First-principles data

## Hg4SnSe2Te3 (R3m, #160)
HSE results
calculated band gap Eg: 0.00 eV

## CaSe (calcium monoselenide) (P6_3/mmc, #194)
WC results
calculated band gap Eg: 2.22 eV
lab value: CaSe (NaCl type, Fm-3m): band gap 3.85 eV (single crystal, 2 K, indirect, X conduction band to Gamma valence band)

## MoNbSi (Ima2, #46)
HSE results
calculated band gap Eg: 0.00 eV

## Hg4Mg2SeS5 (Cm, #8)
ωB97X results
calculated band gap Eg: 6.03 eV

## LuAlO3 (P-6m2, #187)
DFT-LDA results
calculated band gap Eg: 2.14 eV

## InSr3O (Pm-3m, #221)
HSE12s+SOC results
calculated band gap Eg: 0.00 eV

## Ag2YMg (Fm-3m, #225)
HSE results
calculated band gap Eg: 0.00 eV

## In3ZnAsSe4 (P1, #1)
PBEsol+D3(BJ) results
calculated band gap Eg: 0.75 eV

## PtTl2Br2Cl4 (I4/mmm, #139)
evGW0@r2SCAN results
calculated band gap Eg: 3.46 eV

## In2ZnGeO6 (R-3, #148), lattice fixed to that of ZnIn2SiO6
HSE results
calculated band gap Eg: 3.36 eV

## CdPb4STe4 (R-3m, #166), +3% [1-100] uniaxial strain
HSE results
calculated band gap Eg: 0.95 eV

## YCsTeSe (R3m, #160)
HSE results
calculated band gap Eg: 2.16 eV

## ZnMg3Ge4As8 (P1, #1)
HISS results
calculated band gap Eg: 1.67 eV

## In4BiSb3S4 (P1)
evGW0@r2SCAN results
calculated band gap Eg: 1.66 eV

## CuSrTeF (P4/nmm, #129), -1.2% [100] uniaxial strain
DFT-LDA results
calculated band gap Eg: 1.35 eV

## SrLaGe4 (I-4m2)
r2SCAN+D3(BJ) results
calculated band gap Eg: 0.00 eV